## Mg$_2$CdHgTe$_2$Se$_2$ in P1
HSE06 results
computed VBM–CBM gap: 1.9 eV

## Mg2Ni3In in P63/mmc
HSE06 results
computed VBM–CBM gap: 0.0 eV

## Mn$_2$Fe$_3$Al$_4$ intermetallic in P$\bar{3}$m1, (10$\bar{1}$0) surface plane, t$_{film}$ = 7.1 Å
HISS results
computed VBM–CBM gap: 0.0 eV

## Ag$_5$Se (silver selenide) in P$\bar{6}$2m, (10$\bar{1}$0) surface plane, t$_{film}$ = 13.1 Å
HISS results
computed VBM–CBM gap: 0.0 eV

## Hf$_2$CSi in P6$_3$/mmc
HSE06 results
computed VBM–CBM gap: 0.0 eV

## Rb3Cd2Cl7 in I4/mmm, (100) surface, 7.8 Å film
HSE06 results
computed VBM–CBM gap: 3.9 eV

## Nb$_4$N$_5$ (niobium nitride) in I4/m, (110) surface plane, t$_{film}$ = 9.7 Å
r2SCAN results
computed VBM–CBM gap: 0.0 eV

## Pd$_2$NiIn$_3$ intermetallic in P4/mmm
HSEsol results
computed VBM–CBM gap: 0.0 eV

## (100) In$_4$GaP$_4$Sb surface in Imm2, t$_{film}$ = 4.2 Å
PBEsol results
computed VBM–CBM gap: 0.5 eV

## BeHg$_3$Te$_4$ (beryllium mercury telluride) in I$\bar{4}$2m, (100) surface plane, t$_{film}$ = 15.7 Å
HSE06 results
remark: doubtful: the cells may differ in a second way, such as a distortion that only some of them made, so their differences needn't come from the stated change
computed VBM–CBM gap: 1.5 eV

## chalcopyrite CdSiP$_2$
LDA results
computed VBM–CBM gap: 1.2 eV
experiment: band gap = 2.1 eV (chalcopyrite, 77 K, pseudodirect)

## ZrTi$_6$Sn$_4$ intermetallic in R$\bar{3}$m
revTPSS results
computed VBM–CBM gap: 0.0 eV

## Sc$_2$ZrIn intermetallic, slab cut parallel to the (100) plane, thickness ≈ 13 Å, indexed as {110} in the underlying tetragonal cell
HISS results
computed VBM–CBM gap: 0.0 eV

## In6Sn7 in R-3m, (0001) surface, 10.1 Å film
TASK results
computed VBM–CBM gap: 0.0 eV

## LaIrAl$_3$ intermetallic in I4mm, (100) surface plane, t$_{film}$ = 8.6 Å
HSE06 results
computed VBM–CBM gap: 0.0 eV

## Mg$_3$TiNi$_4$ intermetallic in P4/mmm, (110) surface plane, t$_{film}$ = 10.5 Å
HSE06 results
computed VBM–CBM gap: 0.0 eV

## Fe$_3$Al intermetallic in P6$_3$/mmc
HSE06 results
computed VBM–CBM gap: 0.0 eV
experiment: Fe3Al (Fm-3m): band gap = 0 eV (metallic, no gap)

## Ag$_4$Cu$_5$ intermetallic in P$\bar{1}$, (001) surface plane, t$_{film}$ = 17.5 Å
HSE06 results
computed VBM–CBM gap: 0.0 eV

## NaO (sodium oxide) in Cmce, (110) surface plane, t$_{film}$ = 10.7 Å
TASK results
remark: doubtful: the cell, or its vacuum, may be too small for this result
computed VBM–CBM gap: 2.9 eV

## Nb2NiGe2 in C2/m
vdW-DF3-opt1 results
computed VBM–CBM gap: 0.0 eV

## NbAu$_2$ intermetallic in Cmmm
HSE06 results
computed VBM–CBM gap: 0.0 eV

## Hf2MnO3 in P-62c
HSE06 results
computed VBM–CBM gap: 0.0 eV

## Au$_2$Zn$_3$ intermetallic in Fdd2, (010) surface plane, t$_{film}$ = 13.2 Å
HSE06 results
computed VBM–CBM gap: 0.0 eV

## ordered Rb$_{0.5}$Li$_{0.5}$Br in Immm
LDA results
computed VBM–CBM gap: 4.0 eV